DFT results

PET-OMAD-S+D3(BJ) (machine-learned potential) predicts that SrMgO2 (space group No. 123) (remark: doubtful: the cell and its end members may not have kept one structure) has a SrO–MgO mixing energy (Fm-3m endmembers as reference) of 352.3 meV per atom. PBE+D3 predicts that ZnTe (space group F-43m) (+2% uniaxial strain along [111]) has an electron band mass of 0.08 m0. Experiment gives unstrained ZnTe (F-43m) an electron mass of 0.12 m_e (average weighted mass).